DFT results

Q: What does r²SCAN give for Ag2AlBO4 (space group I-4, #82) (remark: doubtful)?
A: The hole effective mass (harmonic mean over directions) is 3.000 mₑ.

Q: What does PBEsol give for Y4SiO8 (space group C2/m) (at 6 GPa) (remark: doubtful)?
A: The hole effective mass (harmonic mean over directions) is 3.323 mₑ.

Task: estimate the r²SCAN result for NaAgTa2N4 (space group P1) (at 2 GPa).
Answer: hole effective mass (harmonic mean over directions) 1.349 mₑ

Task: estimate the r2SCAN+D3(BJ) result for PbH3F (space group Pnma, #62).
Answer: hole effective mass (harmonic mean over directions) 1.260 mₑ

Q: What does PBEsol give for CsTiSe2 (space group C2/c, #15) (remark: doubtful: the gap is so narrow that the bands may be inverted)?
A: The hole effective mass (harmonic mean over directions) is 2.923 mₑ.

Task: estimate the PBEsol result for MgGa2SnO6 (space group R3, #146).
Answer: hole effective mass (harmonic mean over directions) 1.634 mₑ and 50th-percentile optical transition energy 8.986 eV

Task: estimate the r2SCAN+D3(BJ) result for CH3N3O2S (space group P-1, #2) (uniaxial [001] strain of +3%) (remark: doubtful).
Answer: hole effective mass (harmonic mean over directions) 5.157 mₑ

Task: estimate the PBEsol result for CsCl-type magnesium oxide (at p = 4 GPa).
Answer: hole effective mass (harmonic mean over directions) 1.125 mₑ

Task: estimate the rev-vdW-DF2 result for AsS3F (space group Pc, #7) (remark: doubtful: it relaxed to a cell whose proportions differ from the given one's by over 8%).
Answer: hole effective mass (harmonic mean over directions) 0.270 mₑ

Q: What does TASK give for Cs2KRbMg2Cd2Sb4 (space group Fmm2) (+2.4% uniaxial strain along [100])?
A: The hole effective mass (harmonic mean over directions) is 0.462 mₑ.

Task: estimate the HSE06+D3(BJ) result for C10H8Br2Cl2N2Pd (space group P-1, #2) (at p = 0.5 GPa) (remark: doubtful).
Answer: hole effective mass (harmonic mean over directions) 2.534 mₑ

Q: What does r²SCAN give for SrMnTeO6 (space group P312, #149)?
A: The hole effective mass (harmonic mean over directions) is 2.807 mₑ, the G_VRH is 53.67 GPa, the aggregate Young's modulus Y (VRH) is 138.5 GPa, the C11 is 244.7 GPa, the C12 is 105.9 GPa and the C13 is 59.19 GPa.

Task: estimate the TASK result for chlorine azide (N3Cl) (space group Cmc2_1, #36) (at p = 2 GPa) (remark: doubtful).
Answer: hole effective mass (harmonic mean over directions) 6.482 mₑ

Task: estimate the r2SCAN+D3(BJ) result for C4H8N2O2Se (space group P-1, #2) (at p = 3 GPa).
Answer: hole effective mass (harmonic mean over directions) 2.735 mₑ

Q: What does rev-vdW-DF2 give for Ge8H19AlCl2N2 (space group P2_1, #4)?
A: The hole effective mass (harmonic mean over directions) is 2.398 mₑ.

Q: What does PBEsol give for NaClF (space group I4/mmm) (+1.6% biaxial strain in the (110) plane)?
A: The hole effective mass (harmonic mean over directions) is 1.750 mₑ, the strain energy per atom is 1.109 meV/atom and the mean in-plane normal stress in the tension-positive convention is 0.838 GPa.

Q: What does r²SCAN give for ScWN3 (space group C2/m, #12)?
A: The hole effective mass (harmonic mean over directions) is 1.720 mₑ.

Task: estimate the mBJ result for Ga2Al3N5 (space group Imm2, #44) (under +6.75% shear between [001] and [100]).
Answer: hole effective mass (harmonic mean over directions) 0.713 mₑ

Q: What does AM05 give for Bi2Sb4O8BrCl (space group I4/mmm) (on the lattice of In2Sb4O8BrCl)?
A: The hole effective mass (harmonic mean over directions) is 0.588 mₑ.

Task: estimate the r²SCAN result for MgHfTiO5 (space group Cmc21) (+2.4% biaxial strain in the (001) plane).
Answer: hole effective mass (harmonic mean over directions) 1.027 mₑ and mean in-plane normal stress in the tension-positive convention 8.312 GPa

Q: What does LDA give for Li2InGaSSe3 (space group P1, #1)?
A: The hole effective mass (harmonic mean over directions) is 0.483 mₑ.

Q: What does r2SCAN+rVV10 give for MgZn2Cl6 (space group C2/m, #12) ((001) in-plane biaxial strain of -1.5%) (remark: doubtful)?
A: The hole effective mass (harmonic mean over directions) is 1.107 mₑ.

Q: What does PBEsol give for MoWO6 (space group P4mm, #99) (uniaxial [110] strain of -1.6%) (remark: doubtful: two programs disagree under PBEsol)?
A: The hole effective mass (harmonic mean over directions) is 3.033 mₑ and the strain energy per atom is 5.183 meV/atom.

Q: What does PBEsol give for SiGeS4 (space group I-4, #82) ((100) in-plane biaxial strain of -1%) (remark: doubtful)?
A: The hole effective mass (harmonic mean over directions) is 1.042 mₑ.